Calculated properties

compound, space group, system, theory, remark, result
uncovered (0001) face of ruthenium, -, "P atom (bonded to 3 O and C) of intact adsorbed BuPO3H2, areal coverage of 0.63 per square nanometer", PBEsol ΔSCF on r2SCAN+rVV10 geometries, not checked against measurements, "core-level P 2p3/2 binding-energy shift (relative to P bonded to 3 O and C in gaseous BuPO3H2, after adding the adsorbate-free surface's work function) -0.32 eV"
product complex of the gas-phase abstraction Ru(C2H5)Cp(CO)2 + O → Ru(C2H4)Cp(CO)2 + OH, -, 2S+1 = 3, PW6B95-D3(BJ)//ωB97X-D3(BJ), not checked against measurements, enthalpy at 298 K relative to the separated reactants -146.4 kJ/mol
gaseous PF2Cl, -, name: chlorodifluorophosphine, G0W0@ωB97X-D3(BJ)//ωB97X-D3(BJ), -, "binding energy of occupied level 7 (counted from the highest, with levels of like energy grouped) 19.1 eV"
4H-SiC, P63mc, "Mg on Si's site next to Si on C's site, 4H polytype, charge +3, Cs symmetry, local vibrational mode: the 2nd highest of 4, mostly of atoms other than the defect's Si, in a phonon gap", r²SCAN, "its lab check passed, but had no case like this", harmonic wavenumber 678 cm-1; harmonic wavenumber (¹³C in place of ¹²C at a C 1.97 Å from the defect's Si) 667 cm-1
"Ta(CH3)3Cl2* → Ta(CH3)3Cl* + Cl* on H-precovered, Al-terminated Al3Ta(110) (17.2 H/nm²)", -, 1.4 nm² of surface per periodic cell, r2SCAN+rVV10//rev-vdW-DF2, "the same calculation in rev-vdW-DF2 missed its lab check on clean surfaces' barriers; the surface itself rearranges; the layer rearranges into a higher form than its reference, and a lower one may exist; the barrier may be too high, as the path starts above the reactants' lowest state; the search may have missed a lower arrangement of the layer; may include a further rebuilding of the surface", activation barrier from the adsorbed reactant 1.00 eV
OsAl, "Pm-3m, #221", Co_Os center, PBEsol on r2SCAN geometries, not checked against measurements, solution energy (against bulk Co and bulk Os) -0.31 eV
a shorted capacitor of polar (Pca21) Hf0.5Zr0.5O2 (001) on Ti-ended TiN(111) and under Al(111), -, "8 cation planes thick, ordered alloy, rock-salt TiN and fcc Al strained to fit the film, abrupt single-domain model, polarization counted from cubic fluorite", RPBE on r2SCAN+rVV10 geometries, "not checked against measurements; the top electrode is strained by up to 6.9%; an electrode reconstructed; such voltages were far off in lab checks, mostly with the wrong sign", "built-in voltage (top electron barrier minus bottom, at zero displacement field) 0.77 V"
zinc-blende GaAs, "F-43m, #216", "Ti_i center, charge +1, spin 3/2, about Td symmetry, nucleus: As with 4 Ga at 2.39 to 2.46 Å, 5.02 Å from the atom with the most spin, mean of 4 alike", PBEsol on HSE06 geometries, -, quadrupole coupling eQVzz/h of ⁷⁵As 35.5 MHz; net spin on the atom (in its Voronoi cell) 0.000 electrons
the first transition state in the aqueous cleavage of the Si-C bond of Si(CH3)(OH)2-CH3 (a cluster model of a low-k organosilicate) by acid hydrolysis with H3O⁺, -, "3 further explicit waters, etchant at 1 mol/L, dissociative path; at this point: Si-C breaks and H transfer", ωB97M-V/SMD//B3LYP-D4, -, Si-C Wiberg bond order (bond to the leaving group) 0.46; intrinsic atomic orbital charge on the central Si 1.78 e; intrinsic atomic orbital charge on the leaving C -0.92 e
Ti(CH3CH(CH3)O)4 adsorbed on Si-terminated C54-TiSi2(111) precovered with 13.2 H per nm², -, 1.82 nm² cell, rev-vdW-DF2, the surface itself rearranges; the layer has a lower arrangement that the search missed; the search may have missed a lower arrangement of the layer; may include a further rebuilding of the surface, shortest bond from adsorbate Ti to surface Si 2.98 Å; shortest bond from adsorbate Ti to surface Ti 2.99 Å; shortest bond from adsorbate O to surface Si 1.75 Å; longest C-C bond length within the adsorbate 1.53 Å; longest Ti-O bond length within the adsorbate 2.19 Å; longest C-O bond length within the adsorbate 1.48 Å
amorphous In-Ga-Zn oxide (In:Ga:Zn = 3:2:1), -, "In atom (bonded to 6 O; 3.26 Å from the defect) at an O vacancy with two H 2.1 and 4.1 Å away (charge +2; as one H on metal and a hydroxyl; the missing O was bonded to 1 In and 2 Ga; the metals nearest to the vacant site are Ga at 2.4 Å, In at 2.5 Å, Ga at 2.6 Å, In at 3.2 Å and In at 3.3 Å)", r²SCAN, "not checked against measurements; a learned potential made the glass; without the cell's charged background, about 0.2 eV higher per unit of positive charge; with the core hole its sign may differ", initial-state In 1s binding-energy shift (relative to its element's mean in the defect-free film) -0.07 eV; initial-state In 1s binding-energy shift (relative to the same atom without the defect) 0.04 eV
"ZrN(100), initially unterminated, after 9.5 N/nm² were exchanged for 3 F each", -, "reaction N(surface) + 3 HF(g) → 3 F(surface) + NH3(g), simulation cell with a 0.84 nm² cross-section parallel to the surface", r2SCAN+rVV10, "not checked against measurements; a rebuilt layer, which a real surface needn't reach; its electronic state is in doubt", mean reaction energy (from zero up to this coverage) -4.05 eV; mean reaction energy (from 7.2 per nm² up to this coverage) -3.84 eV
zinc-blende InSb, F-43m, Bi on In's site, r2SCAN+rVV10 with HSE06 band edges, a lower state may be missing; a further charge may be stable; this method missed its lab check, highest stable charge 1 e
reaction CuCl* → Cu* + Cl* on Al-terminated θ-CuAl2(001) precovered with 19.2 H per nm², -, 1.46 nm² of surface per periodic cell, RPBE//rev-vdW-DF2, "the barrier may be too high, as the path starts above the reactants' lowest state; the saddle has no imaginary mode on a rigid slab; the surface itself rearranges; the layer rearranges into a higher form than its reference, and a lower one may exist; the saddle is mainly another motion than the bond's breaking", activation barrier from the adsorbed reactant 0.83 eV; energy of the transition state relative to the gas-phase reactant -1.96 eV
amorphous In-Ga-Zn oxide (In:Ga:Zn = 1:4:1), -, "O atom (bonded to 3 Ga at 1.79 to 1.95 Å), defect-free, quenched sample 4", r²SCAN, such values missed their lab check; a learned potential made the glass, quadrupole coupling C_Q of ¹⁷O 5.17 MHz; field-gradient asymmetry η 0.45
perovskite SrTiO3 with 4 Ba for Sr in 8 formula units, -, "one quasi-random cell, (111) film at -2% biaxial strain, space group C2/c, pseudocubic axes a ≤ b ≤ c", LDA, not checked against measurements; functionals disagree on whether it's polar; for one orientation of the dopants; its symmetry isn't settled; omits the quantum motion that keeps real SrTiO3 non-polar; includes local shifts around the defects, ionic polarization from formal charges 0.0 μC/cm²
adsorbate-free amorphous Al2O3, -, "etch step CH3F(g) → CH3 (on 1 O) + F (on 1 Al), with the surface's O-Al and O-Al formed, and O-Al parted (CH3F breaking its C-F bond), computational cell spanning 1.11 nm² in the surface plane", r2SCAN+rVV10, not checked against measurements; one patch of a glass that a learned potential made, adsorption energy before reaction (negative if bound) -0.96 eV; reaction energy (from the separated reactants to the product) -2.12 eV
F impurity at the Sigma 11 (113) symmetric tilt boundary about [1-10] in fcc Al, -, Γ = 1/0.93 atoms/nm², RPBE, only its sign in r2SCAN was checked against measurements, Rice-Wang change in the work of separation per solute atom (negative if embrittling) (solute at its most stable site on either fracture surface) -1.44 eV
m-ZrO2, -, "(C_O–Mg_Zr) defect complex, charge 0, spin 1, on the O site with 3 Zr at a mean 2.09 Å, about C1 symmetry, nucleus: Zr with 6 O at 2.11 to 2.20 Å and 1 C at 2.36 Å, 2.36 Å from the atom with the most spin", DD-PBE0 on HSE06 geometries, -, quadrupole coupling eQVzz/h of ⁹¹Zr -43.4 MHz; net spin on the atom (in its Voronoi cell) 0.097 electrons
adsorbate-free buckled-dimer Si(100)-p(2×2) surface, -, "one impact of a neutral 25 eV C atom, projectile launched perpendicular to the surface, aimed to miss top-layer silicon by 1.79 Å and silicon 1.4 Å deep by 0.84 Å, 0 K substrate, depths taken from the highest host atom, negative above it", r2SCAN molecular dynamics, "one trajectory, not a mean", depth of the projectile (at 0.4 fs) -3.01 Å; depth of the projectile (at 3.6 fs) -2.38 Å; depth of the projectile (at 6.6 fs) -1.75 Å; depth of the projectile (at 9.7 fs) -1.12 Å; depth of the projectile (at 12.6 fs) -0.49 Å; depth of the projectile (at 15.6 fs) 0.14 Å
"NaCl-type ZnO with Sn on 2.08% of cation sites, compensated by 2.08% cation-site vacancies", -, "fully relaxed, single Zn46SnO48 SQS", PBEsol, the same calculation in r2SCAN+rVV10 missed its lab check, energy relative to the wurtzite phase 180.9 meV per formula unit
amorphous 1:3:2 indium-gallium-zinc oxide, -, "O atom (bonded to 2 Ga and 1 Zn at 1.83 to 1.99 Å), quenched, defect-free, sample ID 8", HSE06 on r2SCAN geometries, such values missed their lab check; a learned potential made the glass, quadrupole coupling C_Q of ¹⁷O 5.34 MHz
a-In2O3, -, "In atom (bonded to 6 O; 2.57 Å from the defect) at an O vacancy (charge +2; the missing O was bonded to 4 In; nearest metals In at 2.1 Å, In at 2.3 Å, In at 2.6 Å, In at 2.7 Å and In at 3.3 Å)", LAK on r2SCAN geometries, "such values missed their lab check, which had only other elements; a learned potential made the glass", quadrupole coupling C_Q of ¹¹⁵In 279 MHz
wurtzite GaN, -, "(Si_Ga–v_Ga) defect complex, spin-polarized, total moment 1 μB at charge state -1 and 0 μB at charge state -2", HSE06, such energies were too low in their lab check, vertical emission energy if radiative (electron capture at charge -1) 0.68 eV; vertical photoionization energy (electron release from charge -2) 1.90 eV; vertical emission energy if radiative (hole capture at charge -2) 1.31 eV; vertical photoionization energy (hole release from charge -1) 2.53 eV